isolated Mo adatom on Ru(0001) under 3% biaxial compressive strain
functional: r2SCAN+rVV10
distance to the nearest Ru atom (at the easiest hop's saddle): 2.26 Å
height above the clean surface's outermost atom (at the easiest hop's saddle): 1.84 Å
Bader charge (at the easiest hop's saddle): 0.52 e
magnitude of its Hirshfeld spin moment (at the easiest hop's saddle): 0.00 μB